Relaxed structures from a DFT study of interstitial Co in Al7BN8 (Cm)

They can include metastable forms and reference structures, such as a clean host or a free molecule. Learned potentials proposed many of the starting structures, and made any amorphous part.

A periodic cell (Al42B6CoN48, charge +3), relaxed in r2SCAN with forces of up to 0.26 eV/Å left:
97
Lattice="9.7657 0 0.0055 4.8829 -9.1373 0.0027 -0.0177 0 -10.5579" pbc="T T T"
N 12.915 -6.09 -10.539
N 8.007 -3.057 -10.465
Al 9.883 -3.047 -10.509
Al 5.016 -0.003 -10.546
Al 7.385 -7.7 -9.699
Al 12.274 -7.573 -9.658
Al 2.479 -4.606 -9.682
Al 7.375 -4.604 -9.666
N 5.499 -4.541 -9.656
Al 2.478 -1.507 -9.663
N 5.509 -7.63 -9.633
N 10.397 -7.599 -9.639
N 10.373 -4.606 -9.643
N 5.485 -1.558 -9.626
Al 7.36 -1.546 -9.639
N 10.363 -1.492 -9.619
N 7.973 -7.966 -7.862
Al 9.891 -7.665 -7.882
Al 4.969 -7.61 -7.877
N 7.971 -4.838 -7.882
Al 4.892 -4.589 -7.949
Al 9.852 -4.621 -7.873
Al 4.899 -1.464 -7.892
N 12.84 -7.444 -7.785
N 3.032 -4.697 -7.808
N 7.91 -1.565 -7.751
N 3.015 -1.464 -7.793
Al 9.86 -1.526 -7.849
Al 7.483 -6.445 -7.106
N 5.707 -9.128 -7.007
N 10.613 -6.122 -7.016
B 12.231 -6.095 -6.995
N 5.627 -6.016 -6.968
Al 2.462 -3.082 -6.989
N 10.382 -3.076 -7.01
N 5.768 -3.002 -6.953
B 2.465 -0.084 -7.018
N 5.557 -0.023 -6.977
Al 12.27 -9.031 -6.942
B 7.252 -2.514 -6.822
Co 6.82 -4.529 -6.255
N 7.856 -9.136 -5.403
N 12.74 -6.077 -5.398
N 7.839 -2.986 -5.449
Al 9.75 -9.115 -5.264
Al 4.842 -6.113 -5.253
Al 9.919 -6.071 -5.28
N 7.958 -6.016 -5.325
N 3.095 -3.049 -5.255
Al 9.79 -3.024 -5.288
Al 5.001 -9.132 -5.248
N 12.888 -9.122 -5.223
Al 4.924 -2.972 -5.184
N 5.618 -4.559 -4.459
N 5.49 -7.576 -4.36
Al 7.356 -7.597 -4.353
N 10.349 -7.608 -4.363
Al 2.46 -4.542 -4.359
Al 2.471 -1.547 -4.353
N 10.357 -1.542 -4.352
Al 12.244 -7.625 -4.336
N 10.317 -4.527 -4.347
N 5.482 -1.466 -4.328
Al 7.346 -1.412 -4.268
Al 7.496 -4.635 -4.121
Al 4.951 -7.632 -2.571
Al 9.848 -7.595 -2.569
Al 4.968 -4.563 -2.579
N 3.079 -4.502 -2.583
Al 9.843 -1.505 -2.559
N 12.803 -7.764 -2.509
N 7.931 -7.477 -2.539
Al 9.9 -4.566 -2.521
N 3.031 -1.657 -2.52
Al 4.945 -1.52 -2.546
N 7.933 -1.408 -2.481
N 7.984 -4.686 -2.396
N 5.734 -6.087 -1.762
N 5.553 -9.13 -1.711
N 10.602 -9.132 -1.733
B 12.227 -9.124 -1.697
B 7.359 -6.13 -1.681
N 10.459 -6.096 -1.71
Al 12.296 -6.107 -1.706
N 5.558 -3.05 -1.732
B 2.446 -2.965 -1.682
N 10.613 -3.023 -1.712
Al 2.506 0 -1.715
Al 7.396 -3.027 -1.634
N 7.88 -6.143 -0.139
N 2.99 -3.046 -0.14
N 7.875 -0.004 -0.102
Al 5.032 -6.095 -0.002
Al 9.785 -6.108 -0.003
Al 4.886 -3.047 -0.017
Al 0.006 0 0.001
N 3.161 -0.038 -0.006

A periodic cell (Al42B6CoN48, charge +3, atomic moments summing to 1.9 μB), relaxed in r2SCAN with forces of up to 0.24 eV/Å left:
97
Lattice="9.7657 0 0.0055 4.8829 -9.1373 0.0027 -0.0177 0 -10.5579" pbc="T T T"
Al 4.864 -9.131 -10.55
Al 9.887 -9.134 -10.54
Al 5.001 -6.094 -10.548
N 12.903 -6.083 -10.529
N 8 -3.05 -10.457
Al 9.88 -3.04 -10.508
Al 7.373 -7.699 -9.695
Al 12.256 -7.565 -9.651
Al 2.479 -4.598 -9.671
Al 7.364 -4.606 -9.691
Al 2.469 -1.508 -9.665
N 5.498 -7.628 -9.627
N 10.38 -7.592 -9.634
N 10.37 -4.602 -9.642
N 5.49 -4.539 -9.64
N 5.481 -1.547 -9.622
Al 7.353 -1.532 -9.634
N 10.353 -1.488 -9.612
N 7.963 -7.979 -7.864
Al 9.873 -7.659 -7.876
Al 4.939 -7.616 -7.873
N 7.984 -4.92 -7.929
Al 4.886 -4.609 -7.927
Al 9.874 -4.639 -7.873
Al 4.889 -1.454 -7.894
N 12.816 -7.437 -7.784
N 3.02 -4.693 -7.795
N 3.003 -1.467 -7.789
Al 9.852 -1.525 -7.84
N 7.906 -1.532 -7.742
Al 7.421 -6.502 -7.066
N 5.699 -9.133 -7.002
N 5.587 -6.061 -6.973
N 10.613 -6.126 -7.006
B 12.224 -6.09 -6.987
Al 2.451 -3.079 -6.979
N 10.358 -3.084 -6.996
N 5.776 -2.973 -6.954
B 2.454 -0.089 -7.018
N 5.547 -0.015 -6.972
Al 12.258 -9.004 -6.929
B 7.231 -2.428 -6.785
Co 6.999 -4.439 -6.383
N 7.856 -9.123 -5.403
N 12.736 -6.059 -5.381
N 7.833 -2.91 -5.407
Al 9.749 -9.11 -5.257
Al 4.846 -6.097 -5.252
Al 9.927 -6.059 -5.268
N 7.982 -5.996 -5.332
N 3.097 -3.034 -5.252
Al 9.79 -3.006 -5.259
Al 5.003 -9.116 -5.239
N 12.888 -9.089 -5.214
Al 4.934 -2.979 -5.168
N 5.497 -7.563 -4.352
N 10.346 -7.602 -4.354
N 5.565 -4.562 -4.404
Al 7.358 -7.594 -4.344
Al 12.241 -7.6 -4.326
Al 2.461 -4.52 -4.345
N 10.326 -4.515 -4.34
Al 2.476 -1.533 -4.348
N 5.485 -1.459 -4.32
N 10.364 -1.522 -4.341
Al 7.35 -1.372 -4.249
Al 7.423 -4.644 -4.119
Al 4.948 -7.619 -2.564
Al 9.842 -7.588 -2.562
Al 4.949 -4.545 -2.557
N 12.8 -7.737 -2.501
N 7.922 -7.466 -2.535
Al 9.879 -4.559 -2.526
N 3.047 -4.445 -2.537
N 3.031 -1.65 -2.522
Al 4.938 -1.513 -2.539
Al 9.847 -1.497 -2.548
N 7.931 -1.386 -2.466
N 7.965 -4.676 -2.405
N 5.549 -9.118 -1.705
N 10.598 -9.122 -1.727
B 12.223 -9.114 -1.686
N 5.718 -6.077 -1.747
B 7.346 -6.121 -1.679
N 10.444 -6.086 -1.708
Al 12.278 -6.088 -1.691
B 2.453 -3.017 -1.704
N 5.552 -3.036 -1.713
N 10.599 -3.024 -1.709
Al 2.501 -0.001 -1.715
Al 7.39 -3.012 -1.631
N 12.75 -9.128 -0.093
N 7.869 -6.142 -0.145
N 2.985 -3.048 -0.129
Al 9.775 -6.104 -0.002
Al 4.879 -3.038 -0.001
N 3.152 -0.036 -0.004

A periodic cell (Al42B6CoN48, charge +1, atomic moments summing to 1.9 μB), relaxed in r2SCAN with forces of up to 0.36 eV/Å left:
97
Lattice="9.7657 0 0.0055 4.8829 -9.1373 0.0027 -0.0177 0 -10.5579" pbc="T T T"
N 12.891 -6.092 -10.533
Al 9.883 -3.03 -10.543
Al 4.999 -0.015 -10.545
Al 12.241 -7.681 -9.765
Al 2.476 -4.503 -9.77
N 5.55 -7.647 -9.723
Al 7.405 -7.633 -9.703
Al 7.406 -4.552 -9.704
N 5.551 -4.536 -9.724
Al 7.373 -1.579 -9.654
Al 2.49 -1.468 -9.656
N 10.366 -7.589 -9.621
N 10.366 -4.594 -9.621
N 5.489 -1.554 -9.636
N 10.371 -1.491 -9.633
N 12.996 -7.948 -8.077
N 3.233 -4.234 -8.083
Al 5.095 -7.772 -7.954
Al 5.097 -4.41 -7.955
Al 9.785 -7.642 -7.854
Al 9.785 -4.543 -7.854
Al 9.825 -1.559 -7.861
Al 4.941 -1.488 -7.865
N 7.872 -7.705 -7.819
Co 3.281 -6.091 -7.83
N 7.873 -4.484 -7.82
N 7.921 -1.737 -7.797
N 3.038 -1.312 -7.798
N 5.376 -6.091 -7.084
N 10.422 -9.116 -6.991
Al 7.3 -6.094 -7.005
N 10.421 -3.068 -6.99
N 5.74 -2.984 -6.994
B 7.339 -3.017 -6.985
Al 2.494 -2.94 -7.018
N 0.856 -0.059 -6.997
Al 7.379 -0.108 -7.015
B 2.457 -0.029 -6.989
N 10.443 -6.091 -6.854
B 11.833 -6.093 -6.417
N 7.852 -9.129 -5.403
N 7.852 -3.057 -5.404
N 12.857 -9.134 -5.27
Al 4.819 -6.093 -5.284
N 7.879 -6.092 -5.258
N 3.092 -3.051 -5.276
Al 4.972 -3.037 -5.27
Al 9.738 -3.046 -5.274
Al 0.089 -0.009 -5.274
Al 4.856 0.001 -5.278
N 12.615 -6.093 -5.181
Al 9.711 -6.091 -5.113
N 5.432 -7.59 -4.386
Al 7.311 -7.601 -4.367
N 5.432 -4.594 -4.386
Al 7.31 -4.584 -4.367
Al 2.47 -1.538 -4.387
N 5.475 -1.497 -4.374
Al 7.354 -1.509 -4.384
N 10.358 -1.548 -4.371
Al 12.186 -7.727 -4.27
N 10.314 -7.647 -4.323
Al 2.42 -4.458 -4.275
N 10.315 -4.536 -4.323
Al 4.934 -7.635 -2.591
Al 4.936 -4.549 -2.591
N 3.02 -1.638 -2.561
Al 4.935 -1.528 -2.599
Al 9.818 -1.518 -2.596
N 7.904 -1.41 -2.557
N 12.785 -7.763 -2.495
Al 9.795 -7.615 -2.546
N 7.886 -7.485 -2.537
N 7.885 -4.701 -2.537
Al 9.794 -4.568 -2.546
N 3.022 -4.423 -2.501
N 5.689 -6.091 -1.776
N 0.652 -0.01 -1.75
B 7.323 -6.093 -1.749
N 10.42 -6.091 -1.718
Al 12.26 -6.093 -1.712
B 2.455 -3.01 -1.737
N 5.536 -3.035 -1.748
Al 7.371 -3.043 -1.72
N 10.576 -3.037 -1.74
Al 2.488 -0.005 -1.723
N 5.692 -0.008 -1.743
B 7.336 -0.038 -1.734
N 7.895 -6.093 -0.164
N 2.981 -2.988 -0.205
N 7.863 -0.06 -0.201
Al 5.042 -6.092 -0.017
Al 9.778 -6.092 0
Al 4.886 -3.033 -0.034
N 8.04 -3.048 -0.004
N 3.156 0.001 -0.007
Al 9.769 -0.013 -0.031

A periodic cell (Al42B6CoN48, charge -1), relaxed in r2SCAN with forces of up to 0.13 eV/Å left:
97
Lattice="9.7657 0 0.0055 4.8829 -9.1373 0.0027 -0.0177 0 -10.5579" pbc="T T T"
Al 9.761 -6.076 -10.551
Al -0.005 -0.017 -10.556
Al 9.886 -9.108 -10.542
Al 5.004 -6.12 -10.545
Al 9.939 -3.045 -10.538
Al 7.351 -4.612 -9.755
Al 7.349 -1.479 -9.756
Al 2.56 -4.595 -9.671
N 5.47 -4.559 -9.651
N 10.482 -4.591 -9.699
Al 2.561 -1.498 -9.67
N 5.468 -1.532 -9.651
N 10.484 -1.5 -9.7
N 5.499 -7.649 -9.632
Al 7.386 -7.648 -9.642
N 10.384 -7.579 -9.629
Al 12.271 -7.582 -9.64
N 8.13 -1.085 -8.153
N 8.123 -4.992 -8.145
Co 7.95 -3.037 -8.085
Al 4.956 -7.616 -7.856
Al 9.84 -7.613 -7.854
Al 9.906 -4.59 -7.93
Al 9.908 -1.499 -7.93
N 7.933 -7.85 -7.788
N 12.814 -7.379 -7.785
N 3.065 -4.663 -7.805
Al 4.984 -4.577 -7.841
Al 4.986 -1.515 -7.841
N 3.067 -1.431 -7.805
N 10.449 -9.131 -6.988
Al 12.291 -9.028 -7.019
Al 7.408 -6.201 -7.024
N 5.566 -6.098 -6.991
N 10.638 -6.089 -7.012
B 12.246 -6.072 -7.011
Al 2.514 -3.047 -6.969
N 10.437 -3.046 -6.979
N 0.874 0 -7.017
B 2.482 -0.021 -7.014
N 5.59 -3.046 -6.841
B 7.098 -3.042 -6.539
N 12.763 -6.073 -5.384
N 2.998 -0.021 -5.389
Al 4.885 -6.094 -5.281
N 8.011 -6.094 -5.273
Al 9.894 -6.083 -5.281
Al 9.731 -3.046 -5.284
Al 0.129 -0.009 -5.286
Al 4.886 0.001 -5.28
N 8.012 0.001 -5.272
N 3.08 -3.046 -5.211
N 7.789 -3.048 -5.183
Al 4.914 -3.046 -5.126
N 5.503 -7.6 -4.374
Al 7.383 -7.603 -4.39
N 10.385 -7.629 -4.372
Al 12.265 -7.627 -4.388
Al 2.467 -4.547 -4.355
N 10.355 -4.547 -4.358
Al 2.466 -1.546 -4.355
N 10.355 -1.545 -4.357
Al 7.35 -4.657 -4.301
N 5.475 -4.615 -4.32
N 5.476 -1.478 -4.319
Al 7.351 -1.437 -4.3
N 12.807 -7.724 -2.559
Al 4.955 -7.629 -2.598
Al 9.839 -7.601 -2.595
N 7.925 -7.509 -2.56
Al 4.949 -4.573 -2.551
Al 9.841 -4.585 -2.575
Al 4.949 -1.518 -2.55
Al 9.842 -1.507 -2.575
N 7.928 -4.723 -2.51
N 3.039 -4.446 -2.52
N 3.038 -1.648 -2.52
N 7.929 -1.372 -2.509
N 10.605 -3.046 -1.757
N 5.549 -9.129 -1.726
Al 7.386 -9.134 -1.707
N 10.59 -9.119 -1.741
B 12.242 -9.099 -1.731
N 5.708 -6.108 -1.744
B 7.36 -6.132 -1.733
N 10.432 -6.1 -1.724
Al 12.269 -6.098 -1.706
B 2.469 -3.048 -1.726
N 5.567 -3.045 -1.721
Al 7.411 -3.047 -1.729
N 12.752 -9.091 -0.22
N 7.87 -6.14 -0.22
N 3.037 -3.047 -0.157
N 8.046 -9.122 0.004
N 12.929 -6.107 0.005
Al 4.911 -3.046 -0.004
N 8.074 -3.045 -0.013

A periodic cell (Al42B6CoN48, atomic moments summing to 1 μB), relaxed in r2SCAN with forces of up to 0.12 eV/Å left:
97
Lattice="9.7657 0 0.0055 4.8829 -9.1373 0.0027 -0.0177 0 -10.5579" pbc="T T T"
N 12.899 -6.092 -10.527
Al 9.877 -3.029 -10.537
Al 4.993 -0.017 -10.541
Al 12.244 -7.698 -9.767
Al 2.479 -4.487 -9.771
N 5.564 -7.643 -9.717
Al 7.412 -7.634 -9.684
Al 7.412 -4.551 -9.685
N 5.563 -4.54 -9.718
N 10.366 -7.594 -9.625
N 10.366 -4.589 -9.625
N 5.484 -1.555 -9.633
Al 7.37 -1.573 -9.646
Al 2.488 -1.474 -9.648
N 10.367 -1.489 -9.63
N 12.993 -8.033 -8.131
N 3.228 -4.154 -8.134
Al 5.038 -7.732 -7.951
Al 5.038 -4.451 -7.952
Co 12.895 -6.093 -7.948
Al 4.933 -1.502 -7.86
Al 9.816 -1.545 -7.856
N 7.893 -7.701 -7.811
Al 9.811 -7.628 -7.837
Al 9.811 -4.555 -7.838
N 7.893 -4.486 -7.812
N 7.911 -1.755 -7.789
N 3.028 -1.294 -7.791
N 5.398 -6.092 -7.059
N 10.419 -9.13 -6.987
Al 7.304 -6.094 -6.995
N 10.418 -3.054 -6.987
N 5.734 -3.011 -7.002
B 7.337 -3.042 -6.995
Al 2.494 -2.937 -7.021
Al 7.378 -0.111 -7.018
N 0.851 -0.033 -7.005
B 2.453 -0.006 -6.998
N 10.462 -6.09 -6.849
B 11.924 -6.092 -6.466
N 7.85 -9.124 -5.396
N 7.85 -3.062 -5.397
N 12.859 -9.136 -5.268
Al 4.797 -6.092 -5.291
N 3.093 -3.049 -5.273
Al 4.974 -3.046 -5.275
Al 9.738 -3.046 -5.275
Al 0.091 0 -5.278
Al 4.855 0.001 -5.278
N 7.897 -6.092 -5.245
Al 9.738 -6.092 -5.131
N 12.627 -6.092 -5.146
N 5.437 -7.588 -4.378
Al 7.314 -7.596 -4.363
N 5.436 -4.596 -4.379
Al 7.314 -4.589 -4.363
Al 2.469 -1.537 -4.391
N 5.473 -1.503 -4.375
Al 7.352 -1.511 -4.388
N 10.356 -1.542 -4.373
N 10.316 -7.651 -4.319
Al 12.191 -7.714 -4.278
Al 2.425 -4.471 -4.283
N 10.316 -4.532 -4.319
Al 4.934 -7.632 -2.587
Al 4.935 -4.551 -2.588
N 3.02 -1.631 -2.567
Al 4.934 -1.532 -2.599
Al 9.818 -1.514 -2.596
N 7.904 -1.418 -2.564
N 12.786 -7.769 -2.494
Al 9.801 -7.614 -2.545
N 7.891 -7.486 -2.529
N 7.89 -4.7 -2.529
Al 9.801 -4.569 -2.545
N 3.021 -4.417 -2.499
N 5.694 -6.091 -1.769
B 7.329 -6.093 -1.739
N 10.427 -6.091 -1.713
Al 12.268 -6.093 -1.711
B 2.455 -3.005 -1.74
N 5.533 -3.036 -1.74
Al 7.369 -3.044 -1.715
N 10.571 -3.032 -1.739
N 0.65 -0.009 -1.743
Al 2.486 -0.004 -1.718
N 5.688 -0.012 -1.742
B 7.338 -0.044 -1.737
N 7.901 -6.093 -0.157
N 2.976 -2.979 -0.225
N 7.859 -0.07 -0.223
Al 5.049 -6.092 -0.002
Al 9.783 -6.092 0.006
Al 4.882 -3.043 -0.019
N 8.035 -3.045 0
N 3.151 -0.002 -0.003
Al 9.765 -0.002 -0.017

A periodic cell (Al42B6CoN48, charge +2, atomic moments summing to 1 μB), relaxed in r2SCAN with forces of up to 0.26 eV/Å left:
97
Lattice="9.7657 0 0.0055 4.8829 -9.1373 0.0027 -0.0177 0 -10.5579" pbc="T T T"
Al -0.013 0 -10.556
Al 9.892 -9.135 -10.54
N 12.915 -6.089 -10.536
N 8.003 -3.062 -10.473
Al 9.882 -3.051 -10.515
Al 7.384 -7.69 -9.685
Al 12.271 -7.572 -9.652
Al 2.489 -4.603 -9.672
Al 7.383 -4.614 -9.659
Al 2.471 -1.509 -9.662
N 5.506 -7.631 -9.638
N 10.392 -7.592 -9.638
N 10.386 -4.605 -9.647
N 5.502 -4.535 -9.649
N 5.479 -1.544 -9.63
Al 7.353 -1.548 -9.638
N 10.355 -1.496 -9.622
N 7.961 -7.954 -7.85
Al 4.974 -7.595 -7.874
Al 9.879 -7.641 -7.876
N 7.998 -4.871 -7.907
Al 4.904 -4.559 -7.927
Al 9.852 -4.626 -7.875
Al 4.881 -1.433 -7.889
N 12.839 -7.444 -7.786
N 3.037 -4.691 -7.802
N 7.896 -1.567 -7.758
Al 9.844 -1.529 -7.848
N 2.995 -1.449 -7.8
N 5.698 -9.129 -7.01
N 10.436 -9.126 -6.977
Al 7.494 -6.432 -7.049
N 10.626 -6.115 -7.006
B 12.236 -6.092 -6.99
N 5.621 -6.031 -6.981
Al 2.464 -3.073 -6.987
N 10.382 -3.076 -7.013
N 5.682 -2.892 -6.974
B 2.459 -0.082 -7.023
Al 12.267 -9.031 -6.944
B 7.199 -2.516 -6.824
Co 6.805 -4.477 -6.327
N 12.755 -6.08 -5.386
N 7.837 -2.964 -5.439
N 2.978 -0.022 -5.399
Al 9.758 -9.118 -5.263
Al 4.866 -6.11 -5.258
N 8.021 -6.115 -5.273
Al 9.923 -6.101 -5.261
N 3.091 -3.053 -5.251
Al 9.776 -3.026 -5.293
Al 5.008 -9.134 -5.249
N 12.897 -9.123 -5.226
Al 4.926 -2.966 -5.202
N 5.502 -7.583 -4.355
N 5.596 -4.556 -4.447
Al 2.462 -4.542 -4.359
N 10.325 -4.533 -4.354
Al 2.473 -1.556 -4.353
N 10.359 -1.546 -4.351
Al 7.379 -7.618 -4.346
N 10.386 -7.63 -4.346
Al 12.264 -7.632 -4.331
N 5.484 -1.467 -4.323
Al 7.351 -1.425 -4.281
Al 7.489 -4.67 -4.186
Al 4.961 -7.633 -2.57
Al 9.855 -7.602 -2.568
Al 4.976 -4.554 -2.593
N 3.068 -4.471 -2.559
Al 9.845 -1.512 -2.56
N 12.816 -7.755 -2.501
N 7.935 -7.498 -2.524
Al 9.884 -4.572 -2.538
N 3.035 -1.662 -2.52
Al 4.949 -1.522 -2.548
N 7.933 -1.404 -2.481
N 7.97 -4.694 -2.433
N 5.729 -6.086 -1.76
N 10.604 -9.133 -1.726
B 12.229 -9.129 -1.693
B 7.361 -6.132 -1.691
N 10.456 -6.095 -1.712
Al 12.293 -6.1 -1.701
B 2.46 -3.01 -1.704
N 5.558 -3.048 -1.725
N 10.607 -3.036 -1.718
N 0.671 0.001 -1.712
Al 2.507 -0.011 -1.709
Al 7.397 -3.039 -1.649
N 7.878 -6.141 -0.151
N 2.992 -3.049 -0.137
N 7.874 -0.002 -0.101
Al 5.035 -6.089 0.003
Al 9.783 -6.102 -0.003
Al 4.888 -3.041 -0.01
N 3.154 -0.035 0.003

A periodic cell (Al42B6CoN48, charge +2, atomic moments summing to 2.8 μB), relaxed in r2SCAN with forces of up to 0.28 eV/Å left:
97
Lattice="9.7657 0 0.0055 4.8829 -9.1373 0.0027 -0.0177 0 -10.5579" pbc="T T T"
Al 4.873 -3.038 -10.551
Al -0.013 0.001 -10.553
Al 9.888 -9.136 -10.537
Al 5.018 -6.099 -10.545
N 12.918 -6.093 -10.533
N 8.006 -3.064 -10.471
Al 9.888 -3.054 -10.521
Al 7.385 -7.692 -9.689
Al 2.504 -4.6 -9.679
Al 7.391 -4.637 -9.703
N 10.412 -4.606 -9.669
Al 2.469 -1.513 -9.662
N 5.508 -7.636 -9.628
N 10.384 -7.59 -9.636
Al 12.264 -7.57 -9.648
N 5.507 -4.541 -9.635
N 5.482 -1.543 -9.617
Al 7.353 -1.545 -9.639
N 10.351 -1.499 -9.62
N 8.075 -5.026 -8.02
N 7.957 -7.993 -7.854
Al 4.963 -7.602 -7.868
Al 9.867 -7.644 -7.873
Al 9.898 -4.665 -7.904
Al 4.9 -4.582 -7.912
Al 4.877 -1.44 -7.882
N 12.835 -7.438 -7.787
N 3.033 -4.695 -7.799
N 2.991 -1.471 -7.795
N 7.895 -1.527 -7.752
Al 9.844 -1.534 -7.846
N 10.431 -9.132 -6.971
Al 7.455 -6.499 -7.042
N 10.639 -6.131 -6.998
B 12.24 -6.098 -6.98
N 5.614 -6.043 -6.974
Al 2.454 -3.085 -6.98
N 10.36 -3.097 -7.014
N 5.705 -2.916 -6.958
B 2.455 -0.102 -7.026
N 0.813 -0.004 -7.008
Al 12.26 -9.001 -6.934
B 7.191 -2.422 -6.795
Co 7.073 -4.377 -6.542
N 12.759 -6.073 -5.38
N 7.834 -2.919 -5.41
N 2.977 -0.013 -5.402
Al 9.755 -9.119 -5.257
N 8.002 -6.075 -5.297
Al 9.916 -6.085 -5.262
N 3.093 -3.046 -5.252
Al 9.782 -3.022 -5.275
Al 5.008 -9.125 -5.243
N 12.894 -9.102 -5.219
Al 4.876 -6.088 -5.247
Al 4.935 -2.995 -5.173
N 5.505 -7.577 -4.353
N 5.523 -4.565 -4.362
N 10.339 -4.529 -4.354
Al 2.476 -1.549 -4.351
Al 7.377 -7.608 -4.35
N 10.374 -7.622 -4.349
Al 12.258 -7.613 -4.328
Al 2.47 -4.534 -4.35
N 5.486 -1.469 -4.319
N 10.363 -1.537 -4.348
Al 7.353 -1.396 -4.262
Al 7.387 -4.665 -4.194
Al 4.958 -7.627 -2.567
Al 9.847 -7.602 -2.568
Al 4.949 -4.552 -2.555
Al 9.848 -1.509 -2.555
N 12.811 -7.745 -2.5
N 7.929 -7.499 -2.537
N 7.954 -4.688 -2.456
Al 9.868 -4.573 -2.549
N 3.042 -4.448 -2.529
N 3.035 -1.661 -2.523
Al 4.946 -1.525 -2.541
N 7.934 -1.393 -2.471
N 5.551 -9.132 -1.706
N 10.601 -9.131 -1.723
B 12.227 -9.125 -1.688
N 5.719 -6.089 -1.746
B 7.352 -6.137 -1.705
N 10.447 -6.095 -1.719
Al 12.282 -6.095 -1.693
B 2.46 -3.035 -1.713
N 5.556 -3.043 -1.704
Al 7.395 -3.035 -1.652
N 10.599 -3.037 -1.722
Al 2.505 -0.013 -1.713
N 7.878 -6.153 -0.185
N 2.998 -3.047 -0.131
N 7.871 0.001 -0.097
Al 9.781 -6.102 -0.01
N 3.152 -0.039 0

A periodic cell (Al42B6CoN48, atomic moments summing to 1 μB), relaxed in r2SCAN with forces of up to 0.16 eV/Å left:
97
Lattice="9.7657 0 0.0055 4.8829 -9.1373 0.0027 -0.0177 0 -10.5579" pbc="T T T"
Al 4.864 -9.136 -10.544
Al 4.991 -6.1 -10.521
Al 9.753 -6.086 -10.546
N 12.873 -6.103 -10.489
N 7.985 -3.061 -10.525
Al 4.856 -3.036 -10.546
Al 9.853 -3.02 -10.543
N 3.135 -0.001 -10.522
Al 5.003 -0.007 -10.523
Al 12.266 -7.672 -9.686
N 5.541 -7.637 -9.662
Al 2.439 -4.548 -9.733
Al 7.324 -4.548 -9.654
Al 7.398 -7.638 -9.649
N 10.383 -7.587 -9.624
N 10.334 -4.564 -9.65
N 5.447 -4.545 -9.626
N 5.478 -1.55 -9.615
Al 7.356 -1.577 -9.63
Al 2.467 -1.471 -9.627
N 10.348 -1.491 -9.609
N 12.986 -8.042 -8.04
Al 5.043 -7.684 -7.88
Al 9.832 -7.614 -7.855
N 2.94 -4.496 -7.901
Al 9.7 -4.437 -7.907
N 7.918 -7.726 -7.787
Al 4.912 -4.583 -7.846
N 7.834 -4.457 -7.806
N 7.88 -1.792 -7.78
Al 4.927 -1.515 -7.847
Al 9.795 -1.501 -7.838
N 3.03 -1.357 -7.787
B 11.93 -5.613 -7.276
N 10.457 -5.932 -7.083
N 5.503 -6.099 -6.978
Al 7.362 -6.098 -6.965
N 5.656 -3.057 -7.001
B 7.3 -3.095 -7.014
N 10.383 -3.01 -6.98
Al 2.448 -2.933 -6.955
Al 7.356 -0.202 -6.977
N 0.875 -0.024 -6.983
B 2.471 -0.013 -6.975
N 5.527 -0.002 -6.984
Co 12.723 -6.995 -6.5
N 7.858 -3.073 -5.387
N 3.006 -0.016 -5.383
Al 9.751 -3.046 -5.256
Al 4.886 -0.011 -5.26
Al 4.934 -6.117 -5.173
N 8.026 -6.102 -5.244
Al 9.907 -6.075 -5.234
N 3.121 -3.063 -5.241
Al 5.007 -3.063 -5.237
Al 0.152 -0.003 -5.24
N 8.025 -0.022 -5.232
N 12.866 -6.131 -4.829
N 5.563 -7.633 -4.312
Al 7.421 -7.603 -4.342
N 10.365 -7.648 -4.331
N 5.533 -4.579 -4.321
Al 7.397 -4.609 -4.343
N 10.384 -4.535 -4.331
Al 2.501 -1.555 -4.346
N 10.389 -1.558 -4.34
N 5.505 -1.508 -4.346
Al 7.384 -1.535 -4.347
Al 12.242 -7.736 -4.176
Al 2.501 -4.511 -4.245
Al 4.975 -7.645 -2.553
Al 4.96 -4.555 -2.554
Al 9.841 -4.582 -2.554
Al 4.962 -1.537 -2.565
Al 9.844 -1.519 -2.567
Al 9.831 -7.609 -2.545
N 7.93 -7.49 -2.489
N 7.929 -4.711 -2.498
N 3.048 -1.641 -2.514
N 7.931 -1.436 -2.522
N 12.817 -7.818 -2.404
N 3.043 -4.399 -2.43
N 5.702 -6.094 -1.72
B 7.346 -6.098 -1.705
N 10.444 -6.096 -1.702
Al 12.285 -6.107 -1.68
Al 7.384 -3.061 -1.695
B 2.469 -3.034 -1.691
N 5.547 -3.044 -1.695
N 10.588 -3.041 -1.721
N 0.674 -0.02 -1.697
Al 2.51 -0.005 -1.687
N 5.706 -0.011 -1.721
B 7.361 -0.034 -1.676
N 7.877 -6.086 -0.114
N 2.976 -3.003 -0.121
N 7.866 -0.066 -0.149
